Formula & Space group & Method & Remark & Result \\
\hline
Ba2Al6O11 & No. 58 & r²SCAN & - & per-atom electron population of the occupied Ba(5p) states 5.9; occupied Ba 5p band centre relative to the VBM -10.55 eV; per-atom electron population of the occupied Al(3p) states 0.7; occupied Al 3p band centre relative to the VBM -3.48 eV; per-atom electron population of the occupied O(2p) states 5.3; occupied O 2p band centre relative to the VBM -2.35 eV \\
K2ZnSiTe4 & I-42m & HSE06 & - & theoretical minimum vertical gap between the valence and conduction bands 1.77 eV; theoretical E_g^SOC 1.43 eV; theoretical direct band gap with SOC 1.75 eV \\
IrSb2 & Pnnm & r²SCAN & metallic, and in good metals electrons carry most of the heat & B/G ratio 2.11; speed of longitudinal sound waves 4.41 km/s; transverse acoustic velocity 2.38 km/s; average sound speed v_avg 2.65 km/s; θ_D 279 K; κ_min 0.64 W m⁻¹ K⁻¹ \\
AcSbO4 & No. 14 & r²SCAN & - & per-atom electron population of the occupied Ac(6d) states 1.0; occupied Ac 6d band centre relative to the VBM -2.24 eV; per-atom electron population of the occupied Ac(5f) states 0.4; occupied Ac 5f band centre relative to the VBM -1.80 eV; per-atom electron population of the occupied Sb(5s) states 0.7; occupied Sb 5s band centre relative to the VBM -7.54 eV \\
RbLiHgF6 & No. 149 & r²SCAN & - & opposite-spin valence band edge below the VBM 0.69 eV; energy of the other spin channel's band edge above the conduction band minimum 4.42 eV \\
MgCrP2O7 & C2 & r2SCAN with spin–orbit coupling & - & MAE density 0.56 MJ/m³; magnetocrystalline anisotropy (MCA) 0.42 meV per magnetic atom \\
Sr3Pt8Au & No. 160 & r²SCAN & - & Im ε_inter at ħω = 3 eV 13; Im ε_inter at ħω = 5 eV 5.5 \\
NaCd2Zn2As3 & R-3m & r²SCAN & - & compression modulus 46 GPa \\
Ba2CoF6 & Cmce & r2SCAN+U & - & band-gap shift per unit pressure -16.0 meV/GPa; theoretical band gap volume deformation potential 1.08 eV; theoretical rate of change of the minimum vertical gap with the natural logarithm of volume 0.99 eV; volume dependence of the magnetic moment, ∂ln m/∂ln V -0.01; K 67.3 GPa \\
Ca2Au3Al4Sn & No. 115 & r²SCAN & - & formation energy per atom -0.59 eV/atom \\
Cr2Si2O7 & No. 12 & r2SCAN+U & - & energy offset ΔE to the next same-spin valence band 0.14 eV \\
WRuB & No. 12 & r²SCAN & - & V_zz at the W nucleus -10.1 ×10²¹ V/m²; asymmetry parameter η of the W EFG tensor 0.70; V_zz at the Ru nucleus 5.01 ×10²¹ V/m²; asymmetry parameter η of the Ru EFG tensor 0.90; size of the Ru NMR quadrupolar coupling C_Q 55.7 MHz; highest nuclear quadrupole resonance frequency of ruthenium 15.0 MHz \\
Pd4Pt4Al & No. 139 & r²SCAN & - & per-atom electron population of the occupied Pd(4d) states 9.3; E_F-referenced center of mass of the occupied Pd 4d partial DOS -2.96 eV; per-atom electron population of the occupied Pt(5d) states 9.0; E_F-referenced center of mass of the occupied Pt 5d partial DOS -3.16 eV; per-atom electron population of the occupied Al(3p) states 2.0; E_F-referenced center of mass of the occupied Al 3p partial DOS -4.25 eV \\
InCr(BO3)2 & No. 148 & r2SCAN+U & - & Curie point 13 K; mean-field ordering temperature 21 K; Curie–Weiss temperature 21 K; magnon bandwidth W 5.3 meV; spin-wave stiffness constant D 8.5 meV Å²; magnetic exchange stiffness (A_ex) 0.11 pJ/m \\
Eu3Os4Ge13 & No. 223 & r²SCAN & - & theoretical VBM–CBM gap 0.00 eV \\
C6H9CdCl2N3S & No. 2 & r2SCAN+rVV10 & - & theoretical minimum vertical gap between the valence and conduction bands 3.46 eV \\
V4GeSiN2 & No. 187 & r²SCAN & - & 450 nm reflectance 45 %; 550 nm reflectance 50 %; 633 nm reflectance 57 %; 650 nm reflectance 60 % \\
V2Pd8In & No. 12 & r²SCAN & - & per-atom electron population of the occupied In(5p) states 2.1; E_F-referenced center of mass of the occupied In 5p partial DOS -3.62 eV \\
beta-TeO2 & Pbca & r2SCAN+rVV10 & - & C44 19.6 GPa; C55 13.5 GPa; C66 13.7 GPa \\
Y2RhIr & No. 225 & r²SCAN & - & Drude plasma frequency 3.96 eV; rms band velocity at the Fermi level 5.67 ×10⁵ m/s; resistivity–mean free path product (ρλ) 19.4 ×10⁻¹⁶ Ω m² \\
Na2LaPuO6 & No. 14 & r²SCAN & - & electron effective mass at 6° from the normal to the ab plane 12 m0; electron effective mass m_e* along the b direction 13 m0; electron effective mass along a direction 6° from [100] 16 m0 \\
Sn(CH3)2(SCN)2 & No. 59 & r2SCAN+rVV10 & - & per-atom electron population of the occupied N(2p) states 3.8; occupied N 2p band centre relative to the VBM -3.57 eV; per-atom electron population of the occupied H(1s) states 0.7; occupied H 1s band centre relative to the VBM -5.04 eV; per-atom electron population of the occupied S(3p) states 4.2; occupied S 3p band centre relative to the VBM -1.70 eV \\
FrLu3F10 & No. 156 & r²SCAN & - & per-atom electron population of the occupied Lu(5d) states 1.0; occupied Lu 5d band centre relative to the VBM -2.90 eV; per-atom electron population of the occupied Lu(4f) states 14; occupied Lu 4f band centre relative to the VBM -0.43 eV; per-atom electron population of the occupied F(2p) states 5.6; occupied F 2p band centre relative to the VBM -2.15 eV \\
Sr3P14 & No. 14 & r²SCAN & - & per-atom electron population of the occupied P(3p) states 3.6; occupied P 3p band centre relative to the VBM -3.04 eV \\